1. NbReSi in P-62m, r2SCAN structure: r²SCAN areal ballistic conductance for transport normal to the (0001) plane 0.552 ×10¹⁵ S/m², areal ballistic conductance for transport normal to the (10-10) plane 0.313 ×10¹⁵ S/m², areal ballistic conductance for transport normal to the (11-20) plane 0.313 ×10¹⁵ S/m², areal ballistic conductance for transport normal to the (10-11) plane 0.509 ×10¹⁵ S/m²
2. Ba5Al5Sn intermetallic in P-6m2, r2SCAN-optimized geometry: r2SCAN with spin–orbit coupling areal ballistic conductance for transport normal to the (0001) plane 0.124 ×10¹⁵ S/m², areal ballistic conductance for transport normal to the (10-10) plane 0.151 ×10¹⁵ S/m², areal ballistic conductance for transport normal to the (11-20) plane 0.158 ×10¹⁵ S/m², areal ballistic conductance for transport normal to the (10-11) plane 0.160 ×10¹⁵ S/m²
3. D022-TiGa3, r2SCAN-optimized geometry: LAK areal ballistic conductance for transport normal to the (001) plane 0.493 ×10¹⁵ S/m², areal ballistic conductance for transport normal to the (100) plane 0.546 ×10¹⁵ S/m², areal ballistic conductance for transport normal to the (110) plane 0.498 ×10¹⁵ S/m², areal ballistic conductance for transport normal to the (101) plane 0.546 ×10¹⁵ S/m², areal ballistic conductance for transport normal to the (111) plane 0.503 ×10¹⁵ S/m²
4. NaTl-type LiGa, r2SCAN-optimized geometry: GGA-PBEsol areal ballistic conductance for transport normal to the (001) plane 0.187 ×10¹⁵ S/m², areal ballistic conductance for transport normal to the (110) plane 0.183 ×10¹⁵ S/m², areal ballistic conductance for transport normal to the (111) plane 0.177 ×10¹⁵ S/m²